Simulation summary

The reaction Si-H* + HfCl4 → Si-HfCl3* + HCl on β-Si3N4(0001) with 6.0 Si-H and 6.0 NH per nm² (1.50 nm² cell) was studied in optB88-vdW//r²SCAN+rVV10 (remark: not checked against measurements), where its ΔE_rxn (separated reactants → adsorbed products) equals 1.37 eV, its ΔEr for non-interacting reactants going to non-interacting products equals 1.57 eV and its desorption energy E_des of the gas-phase product equals 0.21 eV.